Calculated properties

| compound | space group | system | theory | remark | theoretical bandgap [eV] |
|---|---|---|---|---|---|
| rhombohedral ordered Ga$_{0.75}$Al$_{0.25}$P$_{0.5}$As$_{0.5}$ | R3m, No. 160 | +2% biaxial strain in the (11-20) plane | DD-r2SCANH | - | 1.79 |
| cubic Ba$_2$LaFeO$_6$ | Fm-3m, No. 225 | - | AM05 | not the ground state | 0.40 |